H-terminated Si(001)-(2×1) with nonrebonded SB steps, reaction Si3H8(g) + H* → SiH3* + Si2H6(g) (exchange with a surface group; the molecule's Si atom gives one of its own H atoms to the leaving group, and takes the surface's) at a surface Si atom at a step's edge, 4.73 nm² cell / transition-state theory on HSE06-D3(BJ)//r2SCAN+rVV10 (remark: not checked against measurements) / log rate (base 10, s⁻¹ per free site) with the gas at 1 Torr as the initial state, at 400 °C -7.5 / log rate (base 10, s⁻¹ per free site) with the gas at 1 Torr as the initial state, at 600 °C -5.4 / log rate (base 10, s⁻¹ per free site) with the gas at 1 Torr as the initial state, at 800 °C -4.1 / log rate (base 10, s⁻¹ per free site) with the gas at 1 Torr as the initial state, at 1000 °C -3.2 / log10(k/s⁻¹) from the adsorbed state at 400 °C 0.5 / log10(k/s⁻¹) from the adsorbed state at 600 °C 3.2
α-cristobalite SiO2(101) with 4.9 single silanols per nm², etch step (*O)2Si(OH)2 + HCOOH(g) → (*O)Si(OCHO)(OH)2 + *OH (HCOOH breaking the Si-O back bond; once the site has reacted with 1 H2O), 1.63 nm² cell / transition-state theory on rev-vdW-DF2//r2SCAN+rVV10 (remark: r2SCAN+rVV10 missed its lab check on barriers) / log10 of the rate of passage through the TS in s⁻¹ per free site from the gas-phase reactant at 1 Torr and 250 °C -5.6 / log10 of the rate of passage through the TS in s⁻¹ per free site from the gas-phase reactant at 1 Torr and 600 °C -3.2 / log10(k/s⁻¹) for barrier crossing from the adsorbed state at 25 °C -10.8 / log10(k/s⁻¹) for barrier crossing from the adsorbed state at 250 °C -1.0 / log10(k/s⁻¹) for barrier crossing from the adsorbed state at 600 °C 4.2
otherwise H-covered Si(110), reaction Ge2H6(g) → GeH3* + GeH3* (dissociative adsorption) at two bonded surface atoms (bare Ge and bare Ge), 1.25 nm² cell / transition-state theory on RPBE//r2SCAN+rVV10 (remark: r2SCAN+rVV10 missed its lab check on barriers) / log rate (base 10, s⁻¹ per free site) with the gas at 1 Torr as the initial state, at 400 °C -6.6 / log rate (base 10, s⁻¹ per free site) with the gas at 1 Torr as the initial state, at 600 °C -4.7 / log rate (base 10, s⁻¹ per free site) with the gas at 1 Torr as the initial state, at 800 °C -3.4 / log rate (base 10, s⁻¹ per free site) with the gas at 1 Torr as the initial state, at 1000 °C -2.5